Computed values

## Ga4ZnTaHfGe(100) slab in P2, #3
r²SCAN results
surface energy: 1.36 J/m2